Computed values

a free-standing (110) film of 6 cation layers cut from rutile (P42/mnm) TiO2, 2×1 cell, bare, doped with 1 Be for Ti and 1 O vacancy per 38 Å² cell, dopants in the outermost cation layer | PBEsol on r²SCAN+rVV10 geometries (remark: the same calculation in r2SCAN+rVV10 missed its lab check) | segregation energy per Be atom from the film center, negative if favored -0.671 eV per Be